First-principles data

| crystal | space group | case | functional | remark | result |
|---|---|---|---|---|---|
| CH₂C(O)CHC(O)O* on Pt(111) | - | - | rev-vdW-DF2 | - | d_min(C–Pt), adsorbate C to surface Pt 2.11 Å; d_min(O–Pt), adsorbate O to surface Pt 2.04 Å; length of the longest C-C bond within the adsorbed species 1.52 Å; largest C-O bond length inside the adsorbate 1.32 Å |
| cluster of 4 cobalt atoms on hydroxylated monoclinic HfO₂(-111) with 2.3 terminal OH per nm² and 2.3 bridging OH per nm² | - | unreacted with the surface | rev-vdW-DF2 | the same calculation in r2SCAN+rVV10 missed its lab check | flat-lying to heaped or upright conversion energy -0.57 eV |
| reconstructed a-SiO₂ surface with F | - | one impact of a neutral 35 eV Ar atom, incident along the normal, aimed at a point 0.1 Å from the highest atom, which is F, on a line that passes 0.10 Å from F 0.8 Å above the top and 1.02 Å from Si 0.4 Å below the top, slab at 0 K | r²SCAN+rVV10 on r²SCAN geometries | not checked against measurements; a longer run might end differently; the slab is thin for this impact; one trajectory, not a mean; a learned potential made the glass | residual energy change ΔE (relaxed slab and departed species at rest minus unperturbed slab and free projectile) 4.67 eV |
| Mo(CH₂CHCH₂)₄* → Mo(CH₂CHCH₂)₃* + CH₂CHCH₂* on Mo(110) precovered with 11.4 O atoms/nm² | - | 1.75 nm² cell | harmonic transition-state theory on optB88-vdW//rev-vdW-DF2 | the same calculation in rev-vdW-DF2 missed its lab check on clean surfaces' barriers; the layer has a lower arrangement that the search missed; may be too fast, as any rise to the separated fragments isn't counted | log10 of the rate constant of the forward reaction in s⁻¹ at 200 °C -5.5; log10 of the rate constant of the forward reaction in s⁻¹ at 300 °C -2.4; log10 of the rate constant of the forward reaction in s⁻¹ at 400 °C -0.2; log10(reaction probability per collision from the gas) at 300 °C, site blocking by the layer ignored -9.3 |
| OH-containing amorphous SiO₂ (OH/Si molar ratio 1/6, cell composition Si₃₆O₇₅H₆) | - | reaction Si-OH + CH3OH → Si-OCH3 + H2O of one molecule with one Si-OH bond, at one 1.61 Å bond picked for a low transition state, with the attacked Si bonded to 4 O, and the leaving O to 1 H and 1 Si at an angle of 121° to the bond | r²SCAN+rVV10 | not checked against measurements; the glass is a bond-switching model; includes a lasting rearrangement of the glass | pre-reaction complex (PRC) formation energy from the free gas molecule and the empty glass host -0.59 eV |
| zircon (ZrSiO₄) | - | P atom occupying a Si lattice site, net spin 1 μB at charge -2 and 0 μB at charge -3, in a metastable form at charge -2 | HISS | it has rearranged away from the named sites; one charge is never the lowest (negative U); such values missed their lab check | emission linewidth at 0 K for hole capture by the -3 charge state 0.58 eV |
| bare Au(111) | - | ordered monolayer of the alcohol C4H10O (R-OH → RO* + ½ H2, R = butyl) | rev-vdW-DF2 | this kind of calculation missed its lab check; without the herringbone reconstruction | surface density that minimises the energy per adsorbed molecule (3.92, 4.58 and 5.49 compared) 4.58 molecules/nm² |
| Zn monomer at an A step (square microfacet) on Al(111) | - | - | transition-state theory on PBEsol with r²SCAN+rVV10's prefactor | the same calculation in r2SCAN+rVV10 missed its lab check on barriers | k_edge per path for hopping along the step foot (T = 25 °C) 8.4e+06 s⁻¹; k_edge per path for hopping along the step foot (T = 100 °C) 1.2e+08 s⁻¹; k_edge per path for hopping along the step foot (T = 250 °C) 2.3e+09 s⁻¹; k_edge per path for hopping along the step foot (T = 400 °C) 1.2e+10 s⁻¹ |
| the reaction SiH3Cl* → SiH2Cl* + H* on Si-terminated PtSi(011) (axes b < a < c) precovered with 17.7 Pt per nm² | - | 1.58 nm² cell | harmonic transition-state theory on RPBE//rev-vdW-DF2 | the path may rise further; only an estimate, as no saddle converged; further bonds break past the saddle | log10 of the reactive sticking probability at 300 °C -5.1 |
| alpha-Al2O3 | R-3c | Ge on Al's site next to a vacancy of O, net spin 0 μB at charge -1 and 1 μB at charge -2 | DFT-HSE06 | - | (-/2-) double acceptor level above the valence band 6.64 eV; (-/2-) double acceptor level below the conduction band 1.47 eV |
| ZnSe (zinc selenide) | - | complex formed by interstitial H and interstitial H, charge 0, D2d symmetry, local vibrational mode: the highest of 3, mainly a stretch of H-H | DFT-r2SCAN | - | harmonic frequency 4244 cm^-1; vibrational wavenumber in the harmonic approximation using a cell with 64 sites and a single k point 4260 cm^-1; harmonic frequency with both H atoms of the defect replaced by D 3002 cm^-1 |
| ordered Mg₀.₅Zn₀.₅Se | P-4m2, tetragonal | Ge atom occupying a Zn lattice site, an ordered alloy | DFT-HSE06 | a charge may not be stable | zero-phonon transition energy for hole capture by the q = 0 defect 1.48 eV; lattice relaxation energy for hole capture by the 0 charge state 0.50 eV; average phonon energy ⟨ħω⟩ for hole trapping at a defect of charge 0 23 meV; lower bound on the Huang–Rhys factor S for hole capture in charge state 0 21.6; classical barrier ΔE_b for non-radiative hole capture in the 0 charge state 0.48 eV; luminescence peak if a centre of charge 0 captures a hole radiatively 0.98 eV |
| cubic Sc2O3 | Ia-3 | Mg on Sc's site next to a vacancy of O, in its lowest form at each charge | DFT-HSE06 | not checked against measurements | lowest principal value of the defect elastic dipole, q = -1, Fermi energy at the valence-band maximum (expansion positive) -1.4 eV; intermediate principal double-force moment of the defect (elastic dipole, positive = expansive), charge -1, Fermi level at the top of the valence band -0.6 eV; maximum eigenvalue of the elastic dipole tensor P_ij for q = -1 and E_F = E_VBM (positive = expansive) 0.2 eV |
| monoclinic ZrO2 | P21/c | Ga on Zr's site next to a vacancy of O, charge -2, spin 1/2, on the O site with 3 Zr at a mean 2.09 Å, about C1 symmetry, nucleus: O with 3 Zr at 2.04 to 2.18 Å, 3.82 Å from the atom with the most spin | DFT-HSE06 | - | ¹⁷O principal hyperfine coupling constant (smallest in magnitude) -5.37 MHz; oxygen-17 hyperfine interaction tensor eigenvalue with the middle absolute value -5.46 MHz; ¹⁷O principal hyperfine coupling constant (largest in magnitude) -7.75 MHz; core contribution to the ¹⁷O Fermi contact term 0.45 MHz |
| H_i in the interface region of Al₂O₃ on In-terminated InP(001) | - | 0.3 Å into the InP from interface 2, the lower cation-terminated (001) face of InP against Al2O3, bonded to 1 O at charge +1, bonded to 1 O at charge -1, Fermi level at the VBM of InP, against H2 molecules | DFT-HSE06 | one site in one model; includes a wider rearrangement of the stack; not checked against measurements | E_f (q = +1) -1.52 eV |
| AlN (aluminum nitride) | - | complex formed by a Ga atom occupying an Al lattice site and an Al vacancy defect, net spin 2 μB at charge +1 and 3 μB at charge 0 | r²SCAN + one-dimensional multiphonon theory with HSE06 coupling | may be a broken-symmetry spin state; such values missed their lab check badly, and real capture can be far faster | hole trapping cross-section at room temperature, direct multiphonon mechanism, trap charge 0 before capture 4.4e-15 cm² |